First-principles data

| Compound | Symmetry | Theory | Theoretical band gap E$_g$ [eV] |
|---|---|---|---|
| Rh$_2$Co$_3$Ni | C2/m, no. 12 | r²SCAN | 0.00 |
| Ge$_3$Si$_2$C$_3$ | Fmm2, no. 42 | r2SCAN+SOC | 0.50 |